When TiSiC2 [Pmc2_1] is calculated with PET-MAD-S 1.6 (machine-learned potential), the formation energy per atom is -0.29 eV atom⁻¹. We ran r²SCAN on Al11RhO18 [Cm] (close pair) and found that its energy change ΔE on forming the pair from isolated defects is 0.106 eV. We ran r²SCAN+SOC on a neutral Pt antisite on the Ga site (Pt_Ga) (5-fold site) in La2Pt4ZnGa3 [P-4m2] (30-atom cell) and found that its density of states within about 0.4 eV of the Fermi energy is 0.563 states/eV per atom. We ran SOGGA on the (010) surface of Pd5CuGa6 [Cmmm] (19.5 Å film) and found that its electron work function is 4.71 eV. When the (0001) surface of Fe [R-3m] (13.5 Å film) is calculated with GGA-PBEsol, the density of states within about 0.2 eV of the Fermi energy is 1.383 states/eV per atom. We ran r²SCAN on an Ag atom occupying an As lattice site (Ag_As) in luzonite (Cu3AsS4) (1 in 4) and found that its density of states within about 0.4 eV of the Fermi energy is 0.422 states/eV per atom. We ran r²SCAN on SrCaPd2CuGe3 [P1] and found that its mean separation ⟨d⟩ between strontium and its 14 closest neighbors is 3.299 Å. When a neutral Nb antisite on the Rh site (Nb_Rh) in Nb2Mn3Rh [P6_3/mmc] (36-atom cell) is calculated with HSE, the density of states within about 0.4 eV of the Fermi energy is 0.715 states/eV per atom. When a Br atom occupying a S lattice site (Br_S) (site 2 of 3) in Y3CuSiS7 [P6_3] (1 in 14) is calculated with MACE-MPA-0+D3(BJ) (machine-learned potential), the substitution energy is 0.28 eV. We ran HSE on the (111) face of Mg6Bi2N [Fm-3m] (10.4 Å film) and found that its theoretical E_gap is 0.27 eV. When HfZr2S3Se3 [R3] is calculated with HISS+SOC, the theoretical E_gap is 1.53 eV. When IrRh2 [I4_1/amd] is calculated with PET-MAD-S 1.6 (machine-learned potential), the average volume per atom is 13.9 Å³/atom.